- amorphous In-Zn oxide (In:Zn = 5:1), In atom (bonded to 5 O; 3.58 Å from the defect) at an O vacancy holding one H (charge +1; as H on metal; the missing O was bonded to 1 In and 2 Zn; nearest metals In at 1.8 Å, Zn at 2.1 Å, Zn at 2.7 Å, In at 3.6 Å and In at 3.6 Å): LAK on r2SCAN geometries (remark: such values missed their lab check, which had only other elements; a learned potential made the glass) QCC C_Q for In-115 -64 MHz
- hexafluoroacetylacetone (enol) adsorbed on chlorinated monoclinic HfO2(-111), with 2.3 terminal Cl and 6.9 bridging Cl per nm², non-dissociative adsorption, θ = 0.76 nm⁻²: RPBE-D3//r2SCAN+rVV10 (remark: not checked against measurements) energy of adsorption, negative when adsorption is favorable -0.40 eV
- gaseous YCl2(OMe): PBE0-D3(BJ) Y-Cl bond length (central atom to ligand) 2.465 Å, Y-O bond length (central atom to ligand) 1.968 Å, intrinsic atomic orbital (IAO) charge of the central Y atom 1.36 e, q$_{Bader}$(Y), central atom 2.19 e
- a-In–Ga–Zn–O with cation ratio In:Ga:Zn = 2:3:1, O atom (bonded to 2 In, 1 Ga and 1 Zn; 3.98 Å from the defect) at interstitial H (charge -1; as a hydroxyl; nearest metals Ga at 2.3 Å, Ga at 2.4 Å, Ga at 2.5 Å, In at 2.5 Å and In at 2.8 Å): r2SCAN (remark: not checked against measurements; a learned potential made the glass; it may ionize in a larger cell; metals trap two of the electrons, and in HSE06 such forms are almost never as stable as charge +1; without the cell's charged background, about 0.2 eV higher per unit of positive charge; with the core hole its sign may differ) initial-state contribution to the O 1s binding energy shift from the average over O atoms in the defect-free film 0.50 eV, initial-state ΔBE(O 1s) vs. the same atom without the defect -0.05 eV